Relaxed structures from a DFT study of these cases:
- an O vacancy with added H near the interface of amorphous Al2O3 on amorphous InGaZnO4
- an O vacancy near the interface of amorphous Al2O3 on amorphous InGaZnO4

They can include metastable forms and reference structures, such as a clean host or a free molecule. Learned potentials proposed many of the starting structures, and made any amorphous part.

A periodic cell (Al52Ga20In20O157Zn20, charge +2), relaxed in r2SCAN:
269
Lattice="11 0 0 0 11 0 0 0 25.6374" pbc="T T T"
Ga 8.2 3.593 0.044
O 7.658 9.475 0.184
O 0.315 9.877 0.276
In 2.626 3.97 0.515
Zn 6.842 0.132 0.565
Zn 3.54 0.526 0.618
O 5.779 7.258 0.731
O 5.866 3.178 1.077
Ga 5.76 5.355 1.123
In 3.643 7.539 1.079
In 9.444 8.941 1.1
In 0.109 6.149 1.242
O 1.476 7.718 1.197
O 3.892 5.421 1.279
Zn 0.01 2.909 1.537
O 9.194 3.682 1.548
O 3.4 9.776 1.494
O 3.05 2.181 1.614
O 0.203 1.004 1.662
Zn 1.532 9.613 1.845
O 9.388 7.053 2.028
O 5.693 0.347 2.078
O 1.023 4.424 2.211
Ga 5.917 2.1 2.519
O 8.979 10.319 2.656
O 6.335 5.509 2.924
O 4.411 7.799 3.126
Ga 10.482 0.236 3.158
In 4.617 9.931 3.213
Ga 2.957 2.011 3.421
Zn 8.896 2.989 3.386
O 7.383 1.904 3.571
O 0.665 9.782 3.611
Zn 9.405 6.235 3.74
O 0.525 6.544 3.712
O 4.725 2.623 3.873
O 3.236 0.298 4.045
Zn 5.059 4.613 4.022
Ga 1.341 4.817 4.011
In 6.333 7.321 4.101
O 6.363 9.39 4.214
O 10.052 1.501 4.387
O 1.714 2.894 4.417
In 7.761 10.942 4.371
O 9.504 4.413 4.506
O 3.192 5.075 4.507
Zn 3.463 6.933 4.524
Ga 0.745 8.133 4.559
O 8.1 6.844 5.134
Zn 1.979 10.429 5.093
O 2.51 8.48 5.194
Ga 5.611 2.315 5.6
Zn 10.966 2.838 5.598
O 6.183 4.096 5.607
O 6.594 0.845 5.941
O 0.862 4.829 5.909
O 5.023 6.832 5.939
O 8.96 10.124 5.881
In 8.281 4.825 6.113
O 10.858 8.097 6.131
In 2.695 3.864 6.35
O 4.026 2.169 6.576
O 1.005 10.639 6.748
In 8.775 8.203 6.802
Zn 0.317 6.311 6.981
In 9.963 0.438 7.142
O 9.612 2.568 7.112
In 3.862 8.139 7.073
Zn 2.63 0.834 7.228
O 1.347 2.424 7.184
O 4.12 10.236 7.291
Zn 5.589 5.337 7.355
O 9.43 6.167 7.484
O 1.857 7.42 7.741
Ga 0.816 9.017 7.736
In 6.368 10.757 7.712
O 6.968 8.713 7.777
O 3.94 4.423 7.918
O 7.354 4.416 7.914
O 8.325 0.345 8.495
Ga 4.333 2.672 8.546
O 5.979 1.836 8.593
In 7.986 2.526 8.612
O 10.128 8.912 8.55
In 0.179 3.056 8.818
O 3.281 1.09 9.112
Zn 8.489 5.5 9.127
O 5.819 6.097 9.216
O 4.193 8.263 9.154
Ga 3.836 10.137 9.25
O 10.835 0.972 9.26
O 1.904 9.655 9.273
O 9.408 3.807 9.701
Zn 2.177 7.604 9.718
In 6.299 8.122 9.688
O 5.649 10.374 9.826
Zn 1.531 0.409 9.996
O 1.622 3.915 10.001
O 8.254 7.093 10.248
Ga 9.938 7.949 10.153
O 4.456 3.401 10.346
Ga 4.648 5.272 10.35
O 0.403 6.918 10.443
In 9.287 0.187 10.485
Zn 5.956 1.273 10.539
O 7.857 1.734 10.701
O 3.14 6.353 10.817
Ga 2.802 2.993 11.167
O 9.695 9.363 11.35
O 2.023 1.387 11.541
In 1.163 5.325 11.643
In 9.102 3.024 11.768
O 3.371 9.345 11.758
O 5.4 5.904 12.006
Zn 7.472 6.38 12.031
Ga 4.209 7.488 11.972
O 5.889 8.457 11.996
O 5.128 1.214 12.251
O 10.946 3.647 12.312
O 10.038 1.004 12.416
Zn 4.977 10.309 12.39
O 8.102 4.669 12.476
O 2.781 4.158 12.565
Ga 0.829 1.268 12.909
Ga 9.782 8.955 13.17
O 8.288 7.787 13.288
Ga 2.26 9.116 13.255
Zn 4.316 4.849 13.429
O 0.524 8.287 13.415
O 3.22 7.375 13.487
Ga 5.937 2.018 13.655
O 7.81 2.203 13.737
O 0.529 5.63 13.659
Ga 6.674 8.476 13.816
O 1.491 10.773 13.776
O 5.858 3.819 13.994
Al 0.019 4.006 14.113
Al 7.7 4.106 14.098
O 6.246 10.236 14.058
O 0.713 2.353 14.354
O 9.513 10.012 14.644
Al 0.619 7.013 14.662
In 9.303 1.119 14.819
O 9.376 3.828 14.878
O 3.103 9.291 15.039
O 7.417 5.627 15.059
O 5.693 7.65 15.233
O 4.101 5.724 15.305
Al 3.619 7.557 15.3
O 5.313 1.482 15.353
Al 1.912 10.499 15.509
O 10.199 7.298 15.649
O 3.035 3.408 15.743
O 1.962 6.81 15.737
Al 6.171 10.969 15.669
Al 5.783 5.76 15.844
O 0.658 4.266 15.986
Al 2.438 5.068 16.036
Al 8.629 6.543 16.031
Al 1.367 2.521 16.056
O 7.804 0.369 16.228
Al 9.83 9.037 16.177
O 2.227 1.01 16.261
O 8.149 8.29 16.333
O 0.514 9.709 16.31
Al 4.577 2.805 16.356
O 10.481 1.9 16.537
Al 9.752 3.603 16.691
O 5.705 4.155 16.76
O 5.526 9.793 16.795
Al 6.495 8.26 16.941
O 8.901 5.2 17.195
O 8.026 2.871 17.266
O 3.942 7.713 17.269
O 6.608 6.434 17.389
Al 7.233 4.399 17.624
O 2.763 10.23 17.737
Al 7.867 1.207 17.78
O 2.503 5.228 17.812
O 4.278 1.986 17.88
Al 4.196 9.349 17.851
O 1.53 2.609 18.016
Al 1.035 9.638 18.009
Al 2.638 1.091 18.099
Al 2.709 6.902 18.287
O 10.139 9.132 18.379
O 10.314 3.56 18.482
O 1.36 7.998 18.511
Al 10.86 1.819 18.598
Al 1.15 4.327 18.629
O 6.454 0.582 18.651
O 6.729 8.55 18.719
O 0.84 0.23 18.791
O 9.287 0.856 18.758
O 0.122 5.783 18.866
Al 9.451 5.095 19.195
Al 7.207 6.841 19.151
Al 10.702 7.48 19.214
O 7.449 4.821 19.334
O 8.949 6.893 19.322
Al 5.091 1.582 19.428
O 4.565 9.41 19.646
Al 9.481 10.312 19.578
Al 6.383 10.035 19.788
O 3.354 0.952 19.862
O 3.455 6.781 19.9
O 1.881 4.263 20.32
O 0.445 1.943 20.408
O 5.95 2.907 20.386
O 5.962 6.474 20.381
O 8.011 10.165 20.475
Al 0.965 0.224 20.666
Al 4.83 7.822 20.726
Al 6.15 4.714 20.78
O 2.083 9.787 20.816
O 5.613 0.45 20.912
O 9.77 4.707 20.91
O 0.136 7.524 20.939
Al 3.734 10.533 20.903
Al 2.945 5.512 21.017
O 10.461 10.345 21.004
Al 1.288 3.02 21.454
O 6.167 8.864 21.495
O 4.375 4.636 21.63
Al 6.564 1.821 21.709
Al 0.058 5.817 21.747
Al 1.685 8.186 21.736
O 3.614 8.207 22.015
O 1.818 6.294 22.122
Al 7.648 9.573 22.088
O 8.241 2.306 22.241
O 7.194 4.854 22.303
Al 8.9 4.205 22.388
O 0.988 0.487 22.484
O 2.697 2.47 22.472
O 0.436 3.995 22.621
O 3.852 10.93 22.707
Al 10.647 10.207 22.795
Al 4.127 3.414 22.887
O 9.116 9.056 22.916
O 9.801 6.004 22.996
O 7.114 0.057 23.085
O 5.618 2.445 23.098
O 0.819 8.876 23.248
Al 2.454 0.864 23.274
Al 4.154 7.867 23.636
Al 5.357 10.759 23.62
Al 8.454 1.266 23.69
Al 6.648 5.792 23.711
O 5.072 6.422 23.688
Al 9.346 7.483 23.732
O 9.955 0.411 24.117
O 9.287 3.753 24.17
O 7.639 7.207 24.174
O 5.373 9.101 24.24
Al 0.072 3.928 24.308
O 4.045 3.462 24.664
O 2.84 7.998 24.766
O 2.115 0.533 24.934
Al 5.602 2.534 24.986
Al 1.079 8.396 24.991
O 5.166 0.759 25.091
O 7.533 1.877 25.138
O 6.828 4.784 25.199
O 10.372 7.621 25.176
Al 6.6 8.227 25.189
O 0.474 2.518 25.269
O 0.984 5.092 25.271
Al 0.383 0.698 25.447

A periodic cell (Al52Ga20HIn20O157Zn20, charge +3), relaxed in r2SCAN:
270
Lattice="11 0 0 0 11 0 0 0 25.6374" pbc="T T T"
O 7.647 9.455 0.166
O 0.421 9.986 0.263
In 2.599 3.955 0.438
Zn 6.784 0.09 0.552
Zn 3.566 0.568 0.637
O 5.862 7.188 0.725
In 9.509 9.174 0.992
O 5.83 3.18 1.081
Ga 5.728 5.273 1.106
In 3.711 7.541 1.066
O 3.869 5.417 1.236
O 1.525 7.796 1.222
In 0.2 6.223 1.291
Zn 10.961 3.024 1.46
O 9.154 3.823 1.495
O 3.468 9.788 1.461
O 0.097 1.119 1.603
O 3.027 2.213 1.614
H 8.503 6.574 1.66
Zn 1.611 9.691 1.855
O 5.689 0.36 2.081
O 9.265 7.005 2.077
O 0.997 4.472 2.223
Ga 5.941 2.106 2.521
O 9.045 10.308 2.654
O 6.361 5.495 2.901
Ga 10.518 0.303 3.142
O 4.444 7.799 3.11
In 4.643 9.932 3.217
Zn 8.902 3.037 3.337
Ga 2.979 2.045 3.42
O 7.463 1.873 3.471
O 0.464 6.625 3.642
O 0.703 9.854 3.585
O 4.755 2.63 3.875
Zn 9.503 6.242 3.931
O 3.251 0.313 4.006
Zn 5.103 4.615 4.04
Ga 1.374 4.841 3.992
In 6.351 7.307 4.112
O 6.406 9.376 4.173
O 10.063 1.495 4.424
O 1.73 2.924 4.412
In 7.779 10.945 4.351
O 9.541 4.373 4.529
O 3.22 5.097 4.468
Zn 3.484 6.954 4.516
Ga 0.75 8.205 4.54
Zn 2.033 10.462 5.107
O 8.104 6.816 5.163
O 2.516 8.497 5.155
Ga 5.579 2.312 5.631
Zn 10.952 2.904 5.568
O 6.212 4.072 5.619
O 6.564 0.831 5.889
O 0.894 4.92 5.852
O 5.028 6.84 5.932
O 8.953 10.125 5.865
O 10.846 8.109 6.095
In 8.314 4.734 6.17
In 2.688 3.901 6.338
O 3.979 2.179 6.565
O 0.995 10.668 6.72
In 8.772 8.207 6.817
Zn 0.328 6.352 6.994
In 9.945 0.515 7.051
O 9.539 2.657 7.064
In 3.866 8.144 7.077
Zn 2.563 0.887 7.237
O 1.291 2.493 7.154
O 4.102 10.245 7.261
Zn 5.594 5.361 7.376
O 9.451 6.143 7.483
O 1.851 7.461 7.726
Ga 0.807 9.06 7.736
In 6.362 10.761 7.685
O 6.957 8.715 7.776
O 3.937 4.436 7.9
O 7.326 4.44 7.959
O 8.326 0.371 8.433
Ga 4.317 2.69 8.546
O 10.117 8.894 8.53
O 5.957 1.84 8.555
In 7.96 2.537 8.627
In 0.166 3.085 8.828
O 3.253 1.114 9.093
Zn 8.499 5.503 9.144
O 10.834 0.989 9.183
O 5.781 6.128 9.225
O 4.167 8.288 9.155
Ga 3.817 10.164 9.215
O 1.883 9.684 9.265
O 9.4 3.803 9.71
Zn 2.172 7.619 9.718
In 6.28 8.142 9.7
O 5.632 10.391 9.791
Zn 1.504 0.432 9.999
O 1.633 3.9 10.006
Ga 9.935 7.926 10.132
O 8.243 7.09 10.243
O 4.454 3.407 10.341
In 9.293 0.18 10.413
Ga 4.64 5.279 10.369
O 0.401 6.897 10.419
Zn 5.946 1.261 10.529
O 7.842 1.717 10.674
O 3.127 6.358 10.82
Ga 2.81 2.978 11.181
O 9.687 9.357 11.297
O 2.035 1.368 11.555
In 1.16 5.308 11.64
In 9.095 2.987 11.773
O 3.342 9.346 11.773
O 5.395 5.91 12.018
Zn 7.47 6.362 12.031
Ga 4.189 7.494 11.978
O 5.861 8.473 11.983
O 5.118 1.216 12.245
O 10.053 0.987 12.305
O 10.947 3.616 12.313
Zn 4.935 10.317 12.409
O 8.11 4.653 12.475
O 2.782 4.148 12.572
Ga 0.808 1.244 12.899
Ga 9.764 8.958 13.106
O 8.266 7.797 13.261
Ga 2.234 9.112 13.266
Zn 4.318 4.842 13.435
O 0.498 8.274 13.39
O 3.204 7.367 13.492
O 0.513 5.601 13.647
Ga 5.937 2.002 13.656
O 7.816 2.181 13.72
Ga 6.65 8.474 13.803
O 1.45 10.755 13.799
O 5.86 3.804 13.994
Al 10.993 3.981 14.112
Al 7.694 4.096 14.096
O 6.215 10.23 14.067
O 0.618 2.291 14.374
Al 0.602 6.992 14.631
O 9.492 10.037 14.567
In 9.305 1.148 14.857
O 9.355 3.8 14.893
O 7.409 5.615 15.062
O 3.054 9.268 15.058
O 5.69 7.64 15.236
O 4.088 5.708 15.309
Al 3.593 7.538 15.303
O 5.315 1.478 15.359
Al 1.862 10.469 15.542
O 10.168 7.286 15.592
O 3.009 3.385 15.742
O 1.934 6.787 15.722
Al 6.163 10.961 15.679
Al 5.773 5.749 15.849
O 0.634 4.243 15.979
Al 2.413 5.049 16.028
Al 8.614 6.53 16.04
Al 9.793 9.028 16.042
Al 1.337 2.499 16.07
O 7.805 0.35 16.24
O 2.188 0.987 16.274
O 8.148 8.295 16.332
O 0.434 9.701 16.347
Al 4.559 2.792 16.363
O 10.468 1.897 16.59
Al 9.75 3.606 16.716
O 5.694 4.145 16.775
O 5.509 9.785 16.805
Al 6.488 8.257 16.94
O 8.911 5.198 17.205
O 8.025 2.856 17.271
O 3.928 7.695 17.256
O 6.625 6.424 17.39
Al 7.238 4.386 17.624
O 2.709 10.188 17.734
Al 7.866 1.193 17.795
O 2.466 5.221 17.8
Al 4.162 9.334 17.84
O 4.247 1.949 17.874
O 1.512 2.597 18.029
Al 2.598 1.055 18.107
Al 0.969 9.602 18.057
Al 2.705 6.886 18.283
O 10.299 3.561 18.53
O 1.346 7.955 18.539
O 10.172 9.113 18.55
Al 10.848 1.812 18.619
O 6.449 0.563 18.662
Al 1.161 4.307 18.663
O 6.743 8.539 18.719
O 0.83 0.226 18.82
O 9.274 0.856 18.798
O 0.139 5.745 19.039
Al 7.217 6.835 19.149
O 7.461 4.772 19.345
Al 9.448 5.072 19.279
Al 10.697 7.468 19.303
Al 5.059 1.54 19.413
O 8.948 6.858 19.362
O 4.561 9.38 19.635
Al 9.478 10.324 19.642
Al 6.382 10.008 19.788
O 3.338 0.9 19.865
O 3.498 6.756 19.87
O 1.985 4.207 20.292
O 0.449 1.947 20.441
O 5.923 2.862 20.375
O 5.981 6.446 20.373
O 7.997 10.158 20.508
Al 0.961 0.225 20.697
Al 6.136 4.682 20.749
Al 4.845 7.796 20.708
O 2.051 9.762 20.835
O 5.583 0.394 20.915
Al 3.721 10.476 20.915
O 9.707 4.734 21.047
Al 2.988 5.494 20.985
O 0.092 7.52 21.037
O 10.438 10.395 21.078
Al 1.373 3.002 21.442
O 6.184 8.812 21.499
O 4.413 4.636 21.631
Al 6.513 1.751 21.678
Al 0.117 5.785 21.807
Al 1.682 8.169 21.758
O 3.635 8.223 21.998
O 1.887 6.308 22.074
Al 7.661 9.517 22.103
O 8.214 2.173 22.183
Al 8.767 3.925 22.291
O 7.181 4.777 22.277
O 2.774 2.426 22.426
O 1.017 0.474 22.528
O 0.592 4.036 22.585
O 3.854 10.882 22.73
Al 10.67 10.208 22.837
Al 4.163 3.4 22.864
O 9.136 9.03 22.965
O 5.641 2.412 23.088
O 7.112 10.994 23.11
Al 2.495 0.872 23.278
O 10.214 6.016 23.316
O 0.826 8.863 23.299
Al 4.183 7.868 23.612
Al 5.359 10.731 23.635
Al 8.425 1.187 23.691
Al 6.688 5.748 23.68
O 5.147 6.454 23.678
Al 9.46 7.478 23.795
O 9.261 3.733 24.042
O 9.957 0.416 24.147
Al 0.022 4.217 24.209
O 7.737 7.122 24.181
O 5.404 9.077 24.253
O 4.068 3.473 24.635
O 2.887 8.002 24.77
O 2.147 0.693 24.954
Al 5.622 2.55 24.974
Al 1.148 8.448 25.032
O 5.178 0.763 25.087
O 7.543 1.865 25.127
O 6.802 4.7 25.14
Al 6.637 8.158 25.148
O 0.446 2.703 25.202
O 1.028 5.213 25.295
O 10.371 7.723 25.33
Al 0.406 0.851 25.408
Ga 8.233 3.576 25.597

A periodic cell (Al52Ga20HIn20O157Zn20, charge +3), relaxed in r2SCAN:
270
Lattice="11 0 0 0 11 0 0 0 25.6374" pbc="T T T"
Ga 8.236 3.569 0.017
O 7.652 9.441 0.197
O 0.342 9.761 0.285
Zn 6.806 0.096 0.546
In 2.677 3.975 0.536
Zn 3.561 0.487 0.619
O 5.806 7.237 0.769
O 5.883 3.169 1.065
Ga 5.825 5.326 1.128
In 10.922 5.942 1.06
In 3.7 7.494 1.138
In 9.421 8.88 1.133
O 3.962 5.383 1.363
Zn 0.071 2.848 1.539
O 9.284 3.812 1.489
O 1.492 7.484 1.512
O 3.392 9.689 1.484
O 0.133 0.931 1.622
O 3.024 2.163 1.599
Zn 1.539 9.572 1.837
O 5.574 0.329 2.006
O 9.464 6.991 2.063
O 1.004 4.436 2.209
Ga 5.957 2.05 2.485
H 1.428 7.144 2.497
O 9.017 10.192 2.72
O 6.518 5.538 2.919
Ga 10.491 0.18 3.169
O 4.401 7.763 3.207
In 4.578 9.92 3.231
O 7.529 1.748 3.324
Zn 8.543 5.912 3.335
Ga 3.029 2.034 3.416
Zn 8.985 2.916 3.385
O 0.72 9.78 3.611
O 1.266 6.684 3.798
O 4.816 2.607 3.853
O 3.234 0.315 4.018
Zn 5.164 4.628 4.019
Ga 1.421 4.774 3.999
O 6.29 9.465 4.295
O 10.123 1.499 4.363
O 1.74 2.867 4.387
O 9.369 4.475 4.37
In 6.185 7.405 4.364
In 7.78 10.918 4.397
O 3.307 4.98 4.543
Zn 3.288 6.905 4.529
Ga 0.807 8.212 4.659
Zn 2.006 10.523 5.143
O 7.994 6.83 5.154
O 2.588 8.616 5.302
Ga 5.616 2.341 5.643
Zn 0.067 2.74 5.639
O 6.24 4.094 5.59
O 0.843 4.794 5.849
O 6.669 0.913 5.942
O 8.99 10.118 5.887
O 4.939 6.809 6.026
In 8.345 4.826 6.117
O 10.849 8.072 6.143
In 2.729 3.889 6.372
O 4.033 2.175 6.582
In 8.771 8.186 6.795
O 0.996 10.651 6.774
Zn 0.33 6.282 6.964
O 9.645 2.564 7.101
In 3.83 8.194 7.101
In 9.957 0.414 7.2
O 1.391 2.438 7.208
Zn 2.659 0.835 7.285
O 4.15 10.287 7.347
Zn 5.612 5.354 7.394
O 9.448 6.162 7.478
In 6.362 10.78 7.712
O 1.836 7.407 7.752
O 6.959 8.725 7.75
Ga 0.816 9.017 7.764
O 3.966 4.426 7.944
O 7.373 4.428 7.905
O 8.313 0.355 8.515
O 10.119 8.925 8.547
O 5.985 1.847 8.594
In 7.994 2.539 8.611
Ga 4.341 2.683 8.583
In 0.191 3.058 8.842
Zn 8.491 5.513 9.136
O 3.293 1.107 9.16
O 5.847 6.103 9.249
O 4.197 8.274 9.173
O 10.831 0.976 9.278
O 1.909 9.659 9.278
Ga 3.853 10.145 9.32
O 9.413 3.818 9.697
Zn 2.178 7.597 9.726
In 6.312 8.14 9.685
O 5.679 10.38 9.845
Zn 1.527 0.401 10.019
O 1.636 3.93 10.003
O 8.262 7.113 10.243
Ga 9.943 7.968 10.164
O 4.471 3.412 10.373
Ga 4.664 5.281 10.375
In 9.275 0.208 10.517
O 0.404 6.933 10.452
Zn 5.966 1.283 10.552
O 7.857 1.763 10.703
O 3.149 6.36 10.825
Ga 2.807 3.002 11.178
O 9.699 9.381 11.359
O 2.006 1.406 11.544
In 1.169 5.339 11.653
O 3.38 9.374 11.74
In 9.096 3.051 11.776
O 5.401 5.918 12.028
Zn 7.468 6.404 12.034
Ga 4.218 7.502 11.974
O 5.895 8.466 12.003
O 5.124 1.226 12.254
O 10.942 3.667 12.315
O 10.023 1.027 12.432
Zn 4.988 10.32 12.408
O 8.093 4.691 12.48
O 2.777 4.167 12.574
Ga 0.817 1.294 12.912
Ga 9.783 8.968 13.181
Ga 2.261 9.135 13.24
O 8.291 7.798 13.295
Zn 4.309 4.86 13.437
O 0.524 8.303 13.413
O 3.214 7.405 13.48
Ga 5.931 2.035 13.657
O 7.804 2.224 13.739
O 0.54 5.645 13.669
Ga 6.678 8.486 13.825
O 1.482 10.789 13.758
O 5.851 3.834 14.005
Al 0.013 4.027 14.118
Al 7.69 4.126 14.101
O 6.247 10.247 14.061
O 0.705 2.374 14.357
Al 0.619 7.035 14.666
O 9.506 10.023 14.655
In 9.29 1.127 14.816
O 9.369 3.856 14.88
O 3.104 9.317 15.031
O 7.407 5.643 15.067
O 5.684 7.667 15.238
O 5.302 1.494 15.35
O 4.09 5.745 15.3
Al 3.614 7.581 15.296
Al 1.903 10.517 15.485
O 3.026 3.426 15.739
O 1.961 6.835 15.745
O 10.198 7.312 15.654
Al 6.158 10.982 15.669
Al 5.77 5.78 15.845
O 0.65 4.282 15.998
Al 2.433 5.088 16.034
Al 8.629 6.557 16.024
Al 1.364 2.537 16.053
O 7.79 0.387 16.228
Al 9.826 9.049 16.192
O 2.22 1.019 16.253
Al 4.57 2.823 16.346
O 8.14 8.297 16.334
O 0.521 9.716 16.296
O 10.466 1.911 16.536
Al 9.742 3.618 16.687
O 5.689 4.174 16.76
O 5.524 9.81 16.804
Al 6.488 8.273 16.941
O 8.891 5.219 17.202
O 8.012 2.894 17.268
O 3.936 7.73 17.276
O 6.587 6.449 17.398
Al 7.216 4.423 17.62
Al 7.855 1.229 17.773
O 2.5 5.245 17.812
O 2.77 10.249 17.756
O 4.271 2.002 17.87
Al 4.197 9.361 17.86
O 1.522 2.616 18.007
Al 1.042 9.65 17.989
Al 2.634 1.107 18.083
Al 2.7 6.919 18.282
O 10.118 9.14 18.342
O 10.306 3.569 18.476
O 1.345 8.012 18.508
Al 10.847 1.825 18.577
Al 1.142 4.335 18.611
O 6.446 0.605 18.657
O 6.716 8.569 18.726
O 0.826 0.235 18.773
O 9.269 0.866 18.755
O 0.115 5.79 18.871
Al 9.438 5.105 19.177
Al 7.189 6.857 19.151
Al 10.684 7.489 19.19
O 7.423 4.843 19.335
O 8.935 6.905 19.318
Al 5.08 1.61 19.417
Al 9.46 10.312 19.549
O 4.565 9.427 19.667
Al 6.374 10.064 19.777
O 3.345 0.984 19.862
O 3.426 6.815 19.915
O 1.892 4.258 20.3
O 0.441 1.941 20.391
O 5.926 2.935 20.381
O 5.95 6.502 20.402
O 8 10.146 20.474
Al 0.96 0.226 20.636
Al 6.139 4.737 20.774
Al 4.811 7.842 20.761
O 2.09 9.791 20.796
O 5.615 0.474 20.92
O 9.744 4.704 20.892
O 0.118 7.53 20.916
Al 3.729 10.569 20.887
Al 2.931 5.516 21.009
O 10.454 10.346 20.968
Al 1.304 3.008 21.424
O 4.363 4.66 21.648
O 6.126 8.882 21.563
Al 6.548 1.857 21.693
Al 0.035 5.812 21.709
Al 1.685 8.174 21.666
O 1.785 6.287 22.107
O 3.579 8.168 22.066
Al 7.641 9.558 22.086
O 8.226 2.276 22.245
O 7.179 4.851 22.309
Al 8.895 4.205 22.377
O 0.977 0.488 22.468
O 2.693 2.464 22.487
O 0.427 3.971 22.579
Al 10.629 10.214 22.741
O 3.838 10.915 22.694
Al 4.121 3.422 22.889
O 9.123 9.038 22.897
O 9.78 5.991 22.971
O 5.621 2.466 23.096
O 7.114 10.998 23.13
O 0.812 8.889 23.172
Al 2.443 0.847 23.273
Al 5.343 10.703 23.595
Al 8.437 1.22 23.686
Al 6.626 5.783 23.717
Al 9.319 7.464 23.698
Al 4.072 7.821 23.698
O 5.041 6.405 23.787
O 9.95 0.358 24.116
O 9.312 3.731 24.143
O 7.617 7.212 24.161
Al 0.102 3.826 24.259
O 5.281 9.073 24.308
O 4.058 3.467 24.671
Al 1.018 8.411 24.843
O 2.11 0.452 24.932
O 2.732 7.9 24.865
Al 5.605 2.512 24.972
O 5.161 0.742 25.051
O 7.546 1.861 25.143
O 10.399 7.553 25.149
O 6.882 4.795 25.209
O 1.019 5.004 25.215
Al 6.568 8.21 25.189
O 0.465 2.444 25.256
Al 0.371 0.635 25.43
